At the r²SCAN+rVV10 level, Ca2Pd2In intermetallic [C2/c, no. 15] shows an elastic shear modulus of 27 GPa and a Young's modulus of elasticity of 71 GPa.
According to r²SCAN+rVV10, NaGaTe2 (sodium gallium telluride) [I-42d, no. 122] has a ρ_calc of 4.39 g/cm³, a formation energy ΔE_cp relative to the most competing phases of 19 meV atom⁻¹ and an E_coh of 2.98 eV per atom.
According to r²SCAN+rVV10, BaIn2Te4 (barium indium telluride) [I422, no. 97] has a magnetic moment of 0.0 μB/atom.
At the DFT (r2SCAN) level, magnesium hydride [Pbca, no. 61] shows a compression modulus of 54 GPa. Experimentally, MgH2 (Pbca) has a bulk modulus of 49.8 GPa (AuSn2 type).
According to r²SCAN+rVV10, the (011) face of PaZr2 intermetallic [Cmcm, no. 63] has a surface energy per unit area of 2.0 J/m^2.
At the DFT (r2SCAN) level, Lu8NiGe3O20 [P1, no. 1] shows an elastic shear modulus of 53 GPa and a Young's modulus of elasticity of 130 GPa.
At the DFT (r2SCAN) level, interstitial Al in PtAs [P-3m1] shows an Al binding energy (one added atom) of 0.49 eV, an insertion voltage V_ins (one Al atom added) of 0.16 V, a relaxation volume Ω_rel of an interstitial aluminum atom of 5.6 Å³ and a difference in total cell magnetic moment (with minus without one interstitial Al atom) of 0.00 Bohr magnetons.
At the r²SCAN+rVV10 level, TlSbP2S6 [P2_1, no. 4] shows a ρ_calc of 3.98 g/cm³, a formation energy ΔE_cp relative to the most competing phases of -21 meV atom⁻¹ and an E_coh of 3.46 eV per atom.
According to DFT (r2SCAN), PdAl4Si (palladium aluminum silicide) [R-3m, no. 166] has a volume per atom of 17 A^3/atom.
According to r²SCAN+rVV10, the neutral zinc vacancy (V_Zn) in Zn5SeS4 [I-4, no. 82] has a net moment change per monovacancy (ΔM_vac) of 1.06 Bohr magnetons.
At the DFT (r2SCAN) level, Tl2Sc3Te6 [C2/m] shows a formation energy per atom of -1.1 eV per atom.
At the DFT (r2SCAN) level, Pd4Au3 intermetallic [R-3m, no. 166] (remark: the magnetic order is undecided) shows a magnetic moment of 0.2 μB/atom.